Relaxed structures from a DFT study of atomic N adsorbed on Pt(111), with a quarter layer of O in fcc hollows (2×2)

They can include metastable forms and reference structures, such as a clean host or a free molecule. Learned potentials proposed many of the starting structures, and made any amorphous part.

A slab (NO4Pt64), relaxed in rev-vdW-DF2 with the first 32 atoms held:
69
Lattice="11.1835 0 0 -5.5917 9.6852 0 0 0 25.1825" pbc="T T F"
Pt 0 1.615 5.036
Pt 2.796 1.615 5.036
Pt 5.591 1.615 5.036
Pt 8.388 1.615 5.036
Pt -1.398 4.035 5.036
Pt 1.398 4.035 5.036
Pt 4.193 4.035 5.036
Pt 6.99 4.035 5.036
Pt -2.796 6.457 5.036
Pt 0 6.457 5.036
Pt 2.796 6.457 5.036
Pt 5.592 6.457 5.036
Pt -4.193 8.878 5.036
Pt -1.398 8.878 5.036
Pt 1.398 8.878 5.036
Pt 4.193 8.878 5.036
Pt 1.398 0.807 7.319
Pt 4.193 0.807 7.319
Pt 6.99 0.807 7.319
Pt 9.786 0.807 7.319
Pt 0 3.228 7.319
Pt 2.796 3.228 7.319
Pt 5.592 3.228 7.319
Pt 8.388 3.228 7.319
Pt -1.398 5.65 7.319
Pt 1.398 5.65 7.319
Pt 4.193 5.65 7.319
Pt 6.99 5.65 7.319
Pt -2.796 8.07 7.319
Pt 0 8.07 7.319
Pt 2.796 8.07 7.319
Pt 5.592 8.07 7.319
Pt -1.36 2.396 9.568
Pt 4.23 2.398 9.567
Pt -2.765 4.826 9.577
Pt 0.044 4.824 9.582
Pt 2.82 4.829 9.591
Pt 5.629 4.822 9.567
Pt -4.157 7.237 9.567
Pt 1.436 7.235 9.582
Pt -5.562 9.668 9.578
Pt -2.755 9.666 9.567
Pt 0.03 9.666 9.577
Pt 2.836 9.664 9.568
Pt 1.436 2.407 9.682
Pt 7.03 2.397 9.678
Pt -1.35 7.236 9.68
Pt 4.225 7.237 9.682
Pt -1.351 3.997 11.823
Pt 4.258 3.998 11.821
Pt -4.136 8.845 11.81
Pt 1.454 8.856 11.823
Pt 0.112 1.626 11.945
Pt 2.792 1.624 11.923
Pt 5.695 1.616 11.946
Pt 8.393 1.611 11.931
Pt 7.04 3.945 11.946
Pt -2.68 6.459 11.942
Pt 5.581 6.455 11.923
Pt -1.342 8.776 11.942
Pt 4.239 8.775 11.945
Pt 1.448 3.986 12.01
Pt 0.039 6.434 11.993
Pt 2.863 6.437 12.01
O 4.247 0.775 13.083
O 9.846 0.772 13.084
O 7.044 5.619 13.083
N 1.45 5.619 13.269
O 1.441 5.623 14.472

A slab (NO4Pt64), relaxed in vdW-DF2 with the first 32 atoms held:
69
Lattice="11.6431 0 0 -5.8215 10.0832 0 0 0 26.2175" pbc="T T F"
Pt 0 1.681 5.243
Pt 2.911 1.681 5.243
Pt 5.821 1.681 5.243
Pt 8.732 1.681 5.243
Pt -1.456 4.201 5.243
Pt 1.456 4.201 5.243
Pt 4.366 4.201 5.243
Pt 7.277 4.201 5.243
Pt -2.911 6.722 5.243
Pt 0 6.722 5.243
Pt 2.911 6.722 5.243
Pt 5.821 6.722 5.243
Pt -4.366 9.243 5.243
Pt -1.456 9.243 5.243
Pt 1.456 9.243 5.243
Pt 4.366 9.243 5.243
Pt 1.456 0.84 7.62
Pt 4.366 0.84 7.62
Pt 7.277 0.84 7.62
Pt 10.188 0.84 7.62
Pt 0 3.361 7.62
Pt 2.911 3.361 7.62
Pt 5.821 3.361 7.62
Pt 8.732 3.361 7.62
Pt -1.456 5.882 7.62
Pt 1.456 5.882 7.62
Pt 4.366 5.882 7.62
Pt 7.277 5.882 7.62
Pt -2.911 8.402 7.62
Pt 0 8.402 7.62
Pt 2.911 8.402 7.62
Pt 5.821 8.402 7.62
Pt -1.416 2.49 9.96
Pt 4.406 2.492 9.959
Pt -2.88 5.025 9.971
Pt 0.048 5.022 9.977
Pt 2.936 5.027 9.987
Pt 5.866 5.021 9.959
Pt -4.328 7.533 9.957
Pt 1.496 7.531 9.977
Pt -5.793 10.066 9.97
Pt -2.866 10.064 9.957
Pt 0.03 10.064 9.971
Pt 2.956 10.064 9.96
Pt 1.499 2.518 10.082
Pt 7.321 2.495 10.069
Pt -1.393 7.526 10.083
Pt 4.39 7.526 10.083
Pt -1.41 4.153 12.303
Pt 4.447 4.154 12.299
Pt -4.303 9.206 12.28
Pt 1.52 9.228 12.303
Pt 2.879 1.712 12.441
Pt 5.778 6.733 12.441
Pt 0.153 1.716 12.468
Pt 5.969 1.7 12.482
Pt 8.705 1.696 12.467
Pt 7.333 4.063 12.483
Pt -2.752 6.737 12.461
Pt 0.031 6.704 12.531
Pt -1.389 9.097 12.461
Pt 4.412 9.092 12.468
Pt 1.511 4.137 12.551
Pt 2.994 6.705 12.552
O 4.42 0.805 13.511
O 10.258 0.799 13.509
O 7.334 5.852 13.511
N 1.508 5.85 13.798
O 1.5 5.855 15.009

A slab (NO4Pt64), relaxed in RPBE with the first 32 atoms held:
69
Lattice="11.2922 0 0 -5.6461 9.7794 0 0 0 25.4275" pbc="T T F"
Pt 0 1.63 5.085
Pt 2.824 1.63 5.085
Pt 5.646 1.63 5.085
Pt 8.469 1.63 5.085
Pt -1.412 4.074 5.085
Pt 1.412 4.074 5.085
Pt 4.234 4.074 5.085
Pt 7.058 4.074 5.085
Pt -2.824 6.52 5.085
Pt 0 6.52 5.085
Pt 2.823 6.52 5.085
Pt 5.646 6.52 5.085
Pt -4.234 8.965 5.085
Pt -1.412 8.965 5.085
Pt 1.412 8.965 5.085
Pt 4.234 8.965 5.085
Pt 1.412 0.815 7.39
Pt 4.234 0.815 7.39
Pt 7.058 0.815 7.39
Pt 9.881 0.815 7.39
Pt 0 3.26 7.39
Pt 2.823 3.26 7.39
Pt 5.646 3.26 7.39
Pt 8.469 3.26 7.39
Pt -1.412 5.705 7.39
Pt 1.412 5.705 7.39
Pt 4.234 5.705 7.39
Pt 7.058 5.705 7.39
Pt -2.824 8.149 7.39
Pt 0 8.149 7.39
Pt 2.823 8.149 7.39
Pt 5.646 8.149 7.39
Pt -1.376 2.421 9.657
Pt 4.267 2.423 9.656
Pt -2.795 4.875 9.666
Pt 0.041 4.873 9.672
Pt 2.844 4.878 9.68
Pt 5.681 4.872 9.656
Pt -4.201 7.309 9.657
Pt 1.446 7.307 9.672
Pt -5.62 9.764 9.667
Pt -2.785 9.762 9.657
Pt 0.027 9.762 9.666
Pt 2.861 9.76 9.657
Pt 1.447 2.433 9.784
Pt 7.095 2.423 9.778
Pt -1.366 7.308 9.783
Pt 4.262 7.309 9.784
Pt -1.37 4.039 11.93
Pt 4.295 4.04 11.927
Pt -4.182 8.934 11.916
Pt 1.463 8.946 11.93
Pt 2.813 1.644 12.045
Pt 5.629 6.521 12.045
Pt 0.108 1.646 12.065
Pt 5.746 1.635 12.065
Pt 8.468 1.63 12.052
Pt 1.456 4.033 12.136
Pt 7.103 3.985 12.066
Pt -2.71 6.526 12.062
Pt 0.037 6.498 12.12
Pt 2.882 6.501 12.136
Pt -1.361 8.863 12.062
Pt 4.274 8.862 12.065
O 4.284 0.786 13.207
O 9.936 0.782 13.208
O 7.107 5.676 13.207
N 1.459 5.677 13.408
O 1.451 5.68 14.616
